Relaxed structures from a DFT study of these cases:
- an N vacancy with added 2 H near the interface of Al2SiO5 on GaN(0001)
- an N vacancy near the interface of Al2SiO5 on GaN(0001)

They can include metastable forms and reference structures, such as a clean host or a free molecule. Learned potentials proposed many of the starting structures, and made any amorphous part.

A periodic cell (Al30Ga75H6N74O76Si15, charge +3), relaxed in r2SCAN:
276
Lattice="11.4785 0 0 -0.4415 11.47 0 0.5053 -0.5656 23.5528" pbc="T T T"
N 3.587 0.914 0.034
N 0.994 10.13 0.033
N 0.467 1.655 0.061
N 2.689 3.954 0.081
N 8.063 5.545 0.083
N 10.277 7.839 0.059
N 7.233 8.59 0.057
N 9.378 10.86 0.08
Ga 8.46 0.714 0.498
Ga 5.384 1.48 0.49
Ga 7.568 3.726 0.543
Ga 3.627 7.52 0.525
Ga 10.683 3.002 0.632
Ga 4.498 4.509 0.569
Ga 1.408 5.291 0.609
Ga 9.87 5.995 0.595
Ga 6.686 6.814 0.625
Ga 0.581 8.322 0.641
Ga 5.846 9.821 0.558
Ga 2.811 10.547 0.583
Ga 2.241 2.185 0.68
Ga 8.934 9.07 0.721
Ga -0.336 11.368 0.704
N 8.464 0.679 2.486
N 5.39 1.437 2.49
N 7.591 3.735 2.516
N 4.502 4.495 2.55
N 3.606 7.551 2.532
N 5.839 9.871 2.53
N 2.286 2.185 2.621
N 10.679 2.975 2.587
N 1.416 5.292 2.573
N 9.816 6.033 2.565
N 6.711 6.803 2.588
N 0.552 8.325 2.585
N 8.937 9.092 2.643
N 2.749 10.612 2.563
N -0.356 11.369 2.63
Ga 5.827 3.229 3.135
Ga 4.074 9.325 3.15
Ga 6.712 0.172 3.151
Ga 3.637 0.918 3.178
Ga 0.51 1.693 3.217
Ga 8.901 2.461 3.155
Ga 2.74 4.001 3.16
Ga 11.133 4.762 3.191
Ga 8.038 5.521 3.164
Ga 4.935 6.285 3.159
Ga 1.874 7.056 3.217
Ga 10.264 7.808 3.214
Ga 7.147 8.585 3.192
Ga 0.988 10.105 3.21
Ga 9.341 10.888 3.21
N 6.714 0.165 5.136
N 8.908 2.457 5.129
N 5.826 3.238 5.114
N 2.731 3.999 5.139
N 8.034 5.525 5.138
N 4.934 6.29 5.136
N 4.063 9.335 5.133
N 3.62 0.928 5.197
N 0.514 1.689 5.183
N 11.131 4.754 5.152
N 1.857 7.062 5.181
N 10.25 7.826 5.177
N 7.138 8.592 5.16
N 0.968 10.113 5.178
N 9.352 10.883 5.17
Ga 5.42 1.464 5.706
Ga 2.268 2.237 5.726
Ga 7.593 3.741 5.738
Ga 4.498 4.512 5.739
Ga 9.804 6.031 5.747
Ga 6.697 6.8 5.75
Ga 2.738 10.574 5.748
Ga 11.555 -0.096 5.802
Ga 8.478 0.683 5.774
Ga 10.667 2.977 5.758
Ga 1.413 5.273 5.766
Ga 3.631 7.561 5.787
Ga 0.534 8.333 5.804
Ga 8.902 9.094 5.776
Ga 5.809 9.851 5.779
N 8.477 0.678 7.745
N 5.396 1.476 7.721
N 10.681 2.969 7.727
N 7.589 3.733 7.714
N 4.486 4.511 7.714
N 1.419 5.267 7.733
N 9.817 6.029 7.703
N 6.688 6.804 7.72
N 11.546 -0.097 7.787
N 2.272 2.228 7.772
N 3.627 7.571 7.759
N 0.544 8.363 7.778
N 8.89 9.091 7.75
N 5.775 9.858 7.761
N 2.735 10.603 7.784
Ga 3.618 0.938 7.964
Ga 6.708 0.165 8.308
Ga 8.921 2.469 8.342
Ga 5.818 3.279 8.322
Ga 11.132 4.752 8.326
Ga 8.039 5.541 8.277
Ga 10.237 7.818 8.314
Ga 0.492 1.688 8.363
Ga 2.745 4.027 8.367
Ga 4.936 6.28 8.37
Ga 1.863 7.053 8.35
Ga 7.116 8.584 8.368
Ga 0.969 10.147 8.439
Ga 9.33 10.855 8.405
Ga 4.035 9.322 8.472
N 6.655 0.208 10.25
N 8.05 5.55 10.212
N 0.509 1.675 10.347
N 8.934 2.476 10.321
N 5.808 3.28 10.309
N 11.149 4.735 10.292
N 4.945 6.216 10.343
N 1.858 7.048 10.299
N 10.229 7.793 10.265
N 7.062 8.597 10.336
N 2.745 4.027 10.373
N 0.936 10.172 10.439
N 9.281 10.844 10.408
H 3.758 1.26 10.546
N 3.994 9.258 10.48
Ga 5.435 1.515 10.807
Ga 7.613 3.806 10.823
Ga 9.802 6.016 10.827
Ga 0.473 8.281 10.836
Ga 8.425 0.704 10.937
Ga 2.172 2.336 10.94
Ga 1.385 5.318 10.943
Ga 6.709 6.779 10.89
Ga 11.461 -0.081 11.046
Ga 10.676 2.998 10.973
Ga 8.854 9.007 11.004
Ga 5.765 9.894 10.977
Ga 4.506 4.504 11.072
Ga 3.63 7.401 11.079
Ga 2.524 9.962 11.519
H 8.945 8.537 12.453
O 1.159 8.597 12.564
O 2.275 2.008 12.744
O 7.583 3.845 12.675
O 9.806 5.669 12.673
O 6.849 6.381 12.667
O 5.953 10.614 12.656
O 8.421 1.093 12.813
O 5.527 1.581 12.811
O 1.171 5.481 12.843
O 11.132 0.342 12.905
H 5.702 0.567 12.931
O 11.149 3.14 12.87
O 3.571 6.973 12.862
O 4.264 4.016 12.96
O 3.37 10.496 13.004
Al 7.321 2.314 13.452
Al 11.133 4.823 13.493
Al 8.222 5.455 13.508
Al 0.619 1.746 13.552
Al 3.851 2.217 13.672
Al 9.554 0.156 13.877
Al 2.261 6.478 13.861
O 8.154 10.082 13.92
Si 0.628 8.846 14.098
Si 6.481 10.108 14.096
Al 6.38 7.044 14.265
O 10.544 8.849 14.27
O 5.904 8.658 14.429
Si 4.382 4.685 14.506
Si 2.904 10.786 14.527
O 8.151 7.048 14.598
O 1.383 10.19 14.554
O 3.517 0.888 14.721
O 8.829 4.462 14.84
O 5.632 5.578 14.844
Al 8.908 8.633 14.784
O 1.182 7.49 14.893
O 7.097 2.41 15.086
O 3.021 5.41 15.12
O 6.526 -0.299 15.203
O 0.879 1.727 15.204
O 4.188 3.19 15.188
O 11.228 5.252 15.249
O 9.741 0.815 15.418
O 3.615 10.278 15.941
Si 9.803 4.756 16.038
O 8.643 9.318 16.311
Al 0.129 6.77 16.374
Si 6.758 2.442 16.614
Al 5.694 -0.393 16.727
Al 1.175 0.968 16.676
Al 3.805 2.372 16.831
O 5.415 1.497 16.887
O 10.132 3.397 16.893
O 9.726 6.132 16.935
O 0.851 10.71 16.949
Al 9.561 1.324 17.021
O 1.72 3.554 17.071
Al 2.782 5.024 17.052
O 6.652 3.904 17.224
O 11.21 8.268 17.155
O 2.8 1.045 17.393
O 1.49 6.246 17.369
O 7.856 1.611 17.534
Al 2.71 10.684 17.502
O 3.906 6.588 17.69
O 6.721 6.793 17.689
O 6.576 10.119 17.747
Al 11.685 3.292 17.828
O 4.055 3.884 17.766
Si 8.198 9.705 17.768
O 11.333 1.424 17.927
Si 0.42 9.462 17.913
O 9.423 -0.283 18.178
Al 8.436 6.726 18.205
O 2.041 9.072 18.188
O 4.276 10.834 18.284
Al 2.45 7.355 18.446
Si 5.343 6.899 18.509
Al 5.618 4.092 18.619
O 8.518 8.442 18.726
O 4.987 8.307 19.243
Al 5.506 10.048 19.249
O 11.217 10.127 19.182
Al 10.768 0.11 19.279
O 11.297 4.148 19.284
O 8.792 5.312 19.257
Al 7.558 1.706 19.412
O 9.161 2.555 19.489
O 5.421 5.597 19.543
O 6.206 2.785 19.625
Si 9.711 4.11 19.727
O 7.152 0.036 19.956
O 2.069 6.948 20.028
O 10.671 0.882 20.911
O 5.376 10.008 21.096
O 1.728 -0.382 21.276
O 1.403 2.556 21.293
O 10.061 3.833 21.348
O 2.328 4.712 21.288
O 9.387 7.274 21.29
O 6.353 7.487 21.348
O 7.646 1.937 21.356
O 4.603 2.587 21.41
O 0.228 8.643 21.448
O 2.931 9.045 21.35
O 8.063 9.822 21.352
Si 6.229 2.909 21.526
Al 0.446 4.226 21.527
O 6.683 4.453 21.492
Al 5.666 5.864 21.506
O 0.304 6.029 21.472
Si 2.407 6.341 21.48
O 4.046 6.673 21.492
Al 4.605 8.431 21.546
Si 6.785 10.78 21.492
Al 9.422 2.132 21.55
Al 7.933 8.108 21.716
Al 0.827 0.982 21.758
Al 3.041 3.19 21.78
Si 1.517 9.586 21.803
Si 10.873 7.31 21.853
H 4.043 0.352 22.565
H 8.532 4.991 22.616
H 9.881 10.215 22.613
N 7.187 -0.358 23.263
N 9.46 1.92 23.44
N 6.308 2.679 23.426
N 2.312 6.513 23.364
N 11.687 4.163 23.497
N 5.469 5.706 23.528
N 4.624 8.728 23.504

A periodic cell (Al30Ga75H6N74O76Si15, charge +1), relaxed in r2SCAN:
276
Lattice="11.4785 0 0 -0.4415 11.47 0 0.5053 -0.5656 23.5528" pbc="T T T"
N 3.596 0.939 0.022
N 0.473 1.673 0.039
N 1.001 10.151 0.027
N 2.701 3.976 0.077
N 8.081 5.573 0.071
N 10.285 7.862 0.054
N 7.242 8.628 0.052
N 9.39 10.885 0.077
Ga 8.468 0.733 0.51
Ga 5.392 1.515 0.489
Ga 3.647 7.553 0.547
Ga 10.7 3.014 0.649
Ga 7.577 3.756 0.55
Ga 4.513 4.535 0.572
Ga 1.42 5.306 0.623
Ga 9.884 6.022 0.607
Ga 6.703 6.845 0.629
Ga 5.851 9.852 0.57
Ga 2.821 10.572 0.59
Ga 2.248 2.205 0.681
Ga 0.587 8.35 0.652
Ga 8.946 9.096 0.727
Ga -0.321 11.393 0.715
N 8.484 0.704 2.485
N 5.408 1.469 2.471
N 7.611 3.764 2.512
N 4.518 4.525 2.543
N 3.625 7.586 2.539
N 5.852 9.9 2.533
N 2.301 2.211 2.606
N 10.704 2.997 2.592
N 1.436 5.317 2.575
N 9.838 6.06 2.567
N 6.731 6.833 2.584
N 0.572 8.355 2.59
N 8.956 9.117 2.643
N 2.765 10.639 2.552
N -0.332 11.394 2.634
Ga 5.843 3.256 3.149
Ga 6.725 0.207 3.166
Ga 3.655 0.945 3.189
Ga 8.923 2.488 3.168
Ga 2.759 4.018 3.185
Ga 11.153 4.787 3.212
Ga 8.058 5.552 3.179
Ga 4.955 6.313 3.176
Ga 1.893 7.082 3.235
Ga 10.285 7.836 3.236
Ga 7.164 8.616 3.21
Ga 4.083 9.366 3.187
Ga 1.019 10.136 3.247
Ga 9.366 10.914 3.228
Ga 0.541 1.716 3.251
N 6.736 0.202 5.127
N 3.649 0.96 5.149
N 8.94 2.487 5.126
N 5.85 3.271 5.104
N 2.756 4.014 5.146
N 8.062 5.558 5.138
N 4.956 6.327 5.14
N 0.554 1.711 5.199
N 11.158 4.782 5.161
N 1.882 7.086 5.186
N 10.281 7.855 5.187
N 7.164 8.621 5.165
N 4.072 9.388 5.158
N 1.012 10.148 5.204
N 9.383 10.909 5.175
Ga 5.414 1.493 5.746
Ga 7.616 3.767 5.746
Ga 11.587 -0.073 5.842
Ga 8.499 0.711 5.781
Ga 2.329 2.233 5.801
Ga 10.706 2.998 5.781
Ga 4.521 4.54 5.758
Ga 1.447 5.293 5.794
Ga 9.833 6.059 5.776
Ga 6.721 6.828 5.774
Ga 3.652 7.605 5.809
Ga 0.57 8.367 5.835
Ga 8.931 9.123 5.803
Ga 5.832 9.891 5.792
Ga 2.772 10.669 5.855
N 8.518 0.708 7.733
N 5.438 1.525 7.679
N 10.721 2.993 7.737
N 7.634 3.772 7.699
N 4.515 4.548 7.715
N 1.453 5.294 7.749
N 9.85 6.058 7.724
N 6.717 6.828 7.735
N 11.577 -0.086 7.817
N 2.319 2.237 7.77
N 3.651 7.617 7.767
N 0.58 8.381 7.793
N 8.925 9.117 7.766
N 5.815 9.894 7.754
N 2.766 10.706 7.854
Ga 6.735 0.222 8.304
Ga 8.951 2.497 8.347
Ga 5.864 3.314 8.33
Ga 8.069 5.56 8.312
Ga 0.547 1.708 8.382
Ga 2.773 4.024 8.387
Ga 11.168 4.775 8.353
Ga 4.949 6.315 8.392
Ga 1.899 7.077 8.391
Ga 10.275 7.847 8.357
Ga 7.144 8.616 8.379
Ga 9.351 10.89 8.44
Ga 3.708 1.043 8.473
Ga 4.058 9.387 8.474
Ga 1.01 10.156 8.502
N 6.661 0.269 10.229
N 8.073 5.547 10.244
N 8.966 2.504 10.298
N 5.851 3.322 10.301
N 11.181 4.748 10.323
N 1.901 7.036 10.331
N 10.259 7.803 10.299
N 7.096 8.612 10.341
N 0.537 1.665 10.366
N 2.77 3.982 10.369
N 4.939 6.269 10.354
N 9.268 10.88 10.438
N 4.032 9.342 10.457
N 0.918 10.082 10.51
Ga 5.224 1.521 10.604
Ga 9.827 6.029 10.844
Ga 2.32 2.165 10.897
Ga 7.622 3.775 10.889
Ga 6.716 6.788 10.87
Ga 0.529 8.252 10.931
Ga 5.812 9.956 10.938
Ga 11.48 -0.095 11.044
Ga 8.382 0.779 10.965
Ga 10.709 2.991 10.954
Ga 1.458 5.276 10.953
Ga 8.883 9.029 11.011
Ga 4.521 4.516 11.056
Ga 3.647 7.503 11.121
Ga 2.675 10.345 11.425
H 2.93 0.451 11.492
O 5.028 1.487 12.511
H 8.956 8.601 12.49
O 5.972 10.623 12.636
O 7.839 3.873 12.714
O 9.862 5.775 12.728
O 6.839 6.375 12.654
O 0.963 8.156 12.742
H 5.456 0.642 12.8
O 8.501 1.222 12.803
O 2.138 2.27 12.781
O 11.141 0.336 12.928
O 10.999 3.153 12.922
O 4.246 4.059 12.928
O 1.236 5.415 12.863
O 3.617 6.981 12.885
O 3.353 9.964 13.124
Al 0.582 1.795 13.526
Al 11.177 4.851 13.459
Al 8.246 5.501 13.46
Al 3.758 2.191 13.603
Al 9.542 0.21 13.808
Al 2.199 6.615 13.798
Al 8.219 2.62 13.953
O 8.156 10.169 13.968
Si 6.458 10.162 14.085
Al 6.311 7 14.238
Si 0.52 8.755 14.175
O 6.034 8.66 14.445
O 3.356 0.76 14.527
Si 4.295 4.684 14.456
O 10.457 8.762 14.469
O 1.245 10.155 14.502
Si 2.823 10.642 14.47
O 8.106 6.962 14.632
O 8.812 4.308 14.821
Al 8.775 8.608 14.777
O 6.833 2.457 14.944
O 5.552 5.563 14.855
O 4.008 3.179 15.145
O 2.971 5.475 15.102
O 1.171 7.496 15.067
O 6.449 -0.304 15.225
O 9.366 1.317 15.178
O 0.638 1.641 15.21
O 11.179 5.249 15.245
Si 9.779 4.751 16.019
O 3.511 10.258 15.955
O 8.547 9.312 16.309
Al 0.099 6.771 16.415
Si 6.581 2.458 16.5
Al 1.09 0.835 16.604
Al 5.571 -0.355 16.706
O 5.242 1.533 16.847
Al 3.589 2.451 16.82
Al 9.449 1.499 16.94
O 10.119 3.389 16.856
O 9.635 6.114 16.896
O 0.754 10.6 16.937
O 1.781 3.506 16.959
Al 2.785 5.082 16.968
O 6.566 3.913 17.161
O 2.688 1.002 17.333
O 7.719 1.641 17.432
O 1.442 6.188 17.424
O 11.133 8.164 17.368
Al 2.631 10.648 17.497
Al 0.251 3.249 17.72
O 3.865 6.648 17.697
O 6.686 6.811 17.711
O 11.288 1.41 17.84
O 4 3.939 17.766
Si 8.112 9.738 17.753
O 6.496 10.153 17.755
Si 0.339 9.429 18.002
O 9.354 -0.221 18.076
Al 8.405 6.752 18.212
O 1.97 9.065 18.267
O 4.19 10.851 18.291
Si 5.305 6.931 18.522
Al 2.383 7.334 18.479
Al 5.578 4.123 18.581
O 8.455 8.485 18.725
Al 10.68 0.185 19.211
O 11.312 4.123 19.151
O 8.823 5.323 19.239
Al 5.446 10.088 19.245
O 11.126 10.194 19.207
Al 7.532 1.752 19.338
O 9.156 2.555 19.31
O 4.963 8.334 19.278
O 5.387 5.617 19.541
O 6.201 2.844 19.606
Si 9.743 4.085 19.633
O 7.12 0.096 19.946
O 2.052 6.955 20.078
O 10.655 0.922 20.875
O 5.365 10.054 21.093
O 1.723 -0.375 21.264
O 7.683 2.011 21.301
O 1.413 2.573 21.283
O 10.095 3.785 21.255
O 2.324 4.736 21.314
O 9.379 7.336 21.279
O 6.362 7.524 21.341
O 2.94 9.067 21.348
O 8.055 9.873 21.326
O 4.618 2.637 21.396
O 0.218 6.004 21.448
O 0.247 8.638 21.436
Si 6.249 2.958 21.502
O 6.709 4.5 21.479
Al 5.686 5.898 21.511
Si 2.451 6.358 21.511
O 4.069 6.698 21.496
Al 4.616 8.462 21.538
Si 6.776 10.827 21.477
Al 9.434 2.134 21.581
Al 0.448 4.237 21.56
Al 0.822 0.994 21.733
Al 7.932 8.163 21.715
Al 3.05 3.211 21.784
Si 10.864 7.319 21.845
Si 1.522 9.598 21.803
H 4.053 0.371 22.554
H 8.545 5.021 22.604
H 9.898 10.24 22.61
N 7.194 -0.32 23.248
N 9.471 1.942 23.449
N 6.326 2.71 23.401
N 2.319 6.536 23.365
N 11.692 4.177 23.503
N 5.483 5.736 23.525
N 4.635 8.755 23.495

A periodic cell (Al30Ga75H6N74O76Si15, charge +1), relaxed in r2SCAN:
276
Lattice="11.4785 0 0 -0.4415 11.47 0 0.5053 -0.5656 23.5528" pbc="T T T"
N 3.583 0.933 0.025
N 7.232 8.612 0.044
N 0.988 10.145 0.032
N 0.465 1.675 0.058
N 2.692 3.973 0.082
N 8.068 5.56 0.074
N 10.275 7.856 0.053
N 9.374 10.883 0.072
Ga 8.454 0.737 0.497
Ga 5.38 1.503 0.492
Ga 3.632 7.541 0.53
Ga 10.683 3.014 0.646
Ga 7.566 3.741 0.551
Ga 4.502 4.524 0.579
Ga 1.414 5.304 0.626
Ga 9.87 6.014 0.601
Ga 6.69 6.833 0.621
Ga 0.579 8.338 0.643
Ga 5.845 9.843 0.559
Ga 2.811 10.564 0.583
Ga 2.24 2.202 0.683
Ga 8.932 9.091 0.716
Ga -0.339 11.39 0.708
N 8.46 0.697 2.481
N 5.389 1.451 2.475
N 7.589 3.744 2.521
N 3.612 7.562 2.525
N 5.844 9.89 2.525
N 2.75 10.621 2.548
N 2.287 2.197 2.609
N 10.682 2.985 2.593
N 4.505 4.5 2.553
N 1.422 5.295 2.579
N 9.817 6.042 2.562
N 6.717 6.816 2.579
N 0.553 8.333 2.576
N 8.94 9.108 2.633
N -0.357 11.388 2.627
Ga 6.705 0.197 3.168
Ga 3.639 0.929 3.183
Ga 0.524 1.708 3.24
Ga 8.904 2.474 3.173
Ga 5.825 3.229 3.165
Ga 2.746 3.999 3.191
Ga 11.136 4.773 3.205
Ga 8.038 5.53 3.175
Ga 4.942 6.29 3.162
Ga 1.878 7.064 3.214
Ga 10.264 7.819 3.214
Ga 7.15 8.6 3.196
Ga 4.078 9.341 3.156
Ga 0.989 10.118 3.21
Ga 9.339 10.907 3.215
N 6.703 0.195 5.14
N 3.622 0.926 5.147
N 8.917 2.468 5.137
N 5.823 3.223 5.135
N 8.037 5.527 5.138
N 4.945 6.287 5.125
N 4.075 9.344 5.121
N 0.537 1.703 5.193
N 2.74 3.984 5.159
N 11.136 4.762 5.155
N 1.863 7.06 5.162
N 10.251 7.829 5.163
N 7.148 8.6 5.154
N 0.962 10.12 5.157
N 9.346 10.902 5.166
Ga 11.558 -0.08 5.802
Ga 8.465 0.698 5.795
Ga 5.366 1.453 5.795
Ga 2.313 2.201 5.809
Ga 10.683 2.982 5.78
Ga 7.589 3.741 5.761
Ga 4.507 4.512 5.767
Ga 1.426 5.271 5.778
Ga 9.808 6.038 5.761
Ga 6.702 6.806 5.757
Ga 3.638 7.562 5.767
Ga 0.542 8.335 5.788
Ga 8.917 9.106 5.778
Ga 5.825 9.876 5.775
Ga 2.74 10.601 5.758
N 10.697 2.98 7.74
N 7.59 3.739 7.723
N 4.503 4.517 7.729
N 1.432 5.271 7.731
N 9.82 6.036 7.707
N 6.699 6.812 7.717
N 3.641 7.546 7.716
N 0.544 8.335 7.74
N 8.923 9.107 7.739
N 5.825 9.888 7.744
N 2.712 10.544 7.702
N 11.542 -0.076 7.774
N 8.466 0.701 7.76
N 5.327 1.457 7.774
N 2.316 2.187 7.803
Ga 11.147 4.768 8.343
Ga 8.043 5.546 8.298
Ga 10.258 7.823 8.335
Ga 7.153 8.594 8.348
Ga 6.684 0.219 8.361
Ga 0.529 1.705 8.388
Ga 8.933 2.489 8.363
Ga 5.812 3.253 8.363
Ga 2.753 4.007 8.372
Ga 4.944 6.287 8.393
Ga 1.882 7.06 8.357
Ga 4.072 9.303 8.36
Ga 0.935 10.115 8.383
Ga 9.332 10.882 8.409
Ga 3.583 0.818 8.45
N 8.085 5.602 10.23
N 6.663 0.288 10.322
N 8.963 2.52 10.333
N 5.862 3.358 10.317
N 2.75 4.083 10.348
N 11.17 4.779 10.302
N 1.895 7.093 10.295
N 10.305 7.838 10.27
N 7.148 8.614 10.305
N 4.073 9.32 10.339
N 0.547 1.722 10.37
N 4.939 6.311 10.36
N 0.925 10.173 10.411
N 9.301 10.892 10.4
Ga 2.785 10.75 10.621
Ga 9.843 6.078 10.841
Ga 7.646 3.857 10.853
Ga 1.42 5.364 10.947
Ga 6.719 6.817 10.893
Ga 0.575 8.348 10.914
Ga 5.845 9.912 10.855
Ga 11.491 -0.04 11.036
Ga 8.454 0.756 10.962
Ga 2.244 2.374 10.981
Ga 10.706 3.038 10.981
Ga 4.512 4.568 11.05
Ga 8.929 9.04 10.992
Ga 5.526 1.639 11.076
Ga 3.621 7.565 11.101
H 3.905 1.847 11.176
H 9.05 8.65 12.465
O 7.637 3.877 12.703
O 9.824 5.735 12.692
O 6.849 6.443 12.682
O 0.923 8.202 12.721
O 5.816 10.287 12.651
O 8.367 1.098 12.835
O 2.2 2.145 12.807
H 4.395 10.398 12.794
O 11.092 0.391 12.895
O 5.575 1.865 12.935
O 11.086 3.186 12.89
O 4.17 4.183 12.919
O 1.2 5.474 12.854
O 3.555 7.14 12.886
O 3.374 10.465 12.88
Al 0.582 1.802 13.546
Al 7.226 2.333 13.479
Al 11.149 4.867 13.491
Al 8.229 5.488 13.495
Al 3.899 2.292 13.601
Al 2.156 6.679 13.794
Al 9.52 0.176 13.876
O 8.1 10.1 13.927
Si 0.543 8.861 14.143
Si 6.442 10.08 14.125
Al 6.371 7.057 14.303
O 1.366 10.24 14.35
O 10.491 9.018 14.44
Si 2.878 10.832 14.418
Si 4.283 4.791 14.46
O 3.485 0.924 14.61
O 8.153 7.073 14.61
O 5.942 8.657 14.663
Al 8.849 8.673 14.822
O 8.793 4.525 14.856
O 5.574 5.614 14.85
O 7.24 2.428 15.146
O 4.094 3.282 15.146
O 2.957 5.551 15.098
O 1.133 7.585 15.054
O 6.465 -0.256 15.152
O 0.777 1.747 15.213
O 11.221 5.271 15.267
O 9.723 0.744 15.458
O 3.556 10.304 15.85
Si 9.786 4.777 16.03
Al 0.104 6.784 16.434
O 8.593 9.318 16.364
Al 1.075 0.859 16.599
Si 6.706 2.474 16.609
Al 5.646 -0.325 16.677
O 5.326 1.563 16.827
Al 3.641 2.449 16.773
O 10.115 3.383 16.843
O 0.791 10.605 16.838
Al 9.494 1.372 17.005
O 1.785 3.548 16.981
Al 2.791 5.087 16.985
O 9.713 6.135 16.954
O 6.629 3.931 17.239
O 2.71 1.013 17.299
O 1.472 6.23 17.414
O 11.149 8.202 17.356
Al 2.672 10.672 17.409
O 7.782 1.615 17.554
Al 0.241 3.271 17.707
O 3.898 6.636 17.685
O 6.718 6.809 17.714
O 4.025 3.927 17.758
Si 8.152 9.736 17.807
O 6.537 10.171 17.751
O 11.318 1.416 17.887
Si 0.399 9.459 17.944
O 9.38 -0.257 18.219
Al 8.436 6.751 18.222
O 2.031 9.088 18.185
O 4.226 10.85 18.221
Si 5.331 6.927 18.512
Al 2.428 7.363 18.454
Al 5.578 4.112 18.612
O 8.465 8.471 18.774
O 11.313 4.133 19.157
Al 5.453 10.09 19.224
O 11.262 10.234 19.182
Al 10.751 0.175 19.258
O 8.819 5.325 19.264
O 4.972 8.336 19.252
Al 7.546 1.741 19.406
O 9.169 2.56 19.448
O 5.394 5.62 19.547
O 6.197 2.825 19.636
Si 9.757 4.108 19.663
O 7.102 0.085 19.968
O 2.067 6.976 20.046
O 10.677 0.914 20.908
O 5.349 10.036 21.084
O 1.74 -0.359 21.293
O 7.665 1.989 21.344
O 1.412 2.579 21.3
O 10.119 3.833 21.291
O 2.329 4.736 21.299
O 9.383 7.308 21.284
O 6.349 7.511 21.341
O 8.042 9.855 21.338
O 4.607 2.616 21.412
O 0.225 8.662 21.439
O 2.925 9.059 21.354
Al 9.436 2.159 21.544
Si 6.235 2.943 21.518
O 6.689 4.488 21.494
Al 5.666 5.889 21.504
O 0.286 6.037 21.465
Si 2.415 6.364 21.49
O 4.048 6.695 21.498
Al 4.603 8.452 21.536
Si 6.759 10.806 21.483
Al 0.461 4.244 21.568
Al 7.928 8.141 21.701
Al 0.83 1.003 21.757
Al 3.047 3.213 21.787
Si 10.868 7.327 21.847
Si 1.514 9.604 21.807
H 4.04 0.37 22.557
H 8.531 5.004 22.607
H 9.88 10.241 22.606
N 7.178 -0.333 23.253
N 9.463 1.944 23.436
N 6.311 2.7 23.418
N 2.311 6.53 23.365
N 11.689 4.179 23.51
N 5.47 5.723 23.526
N 4.626 8.747 23.495
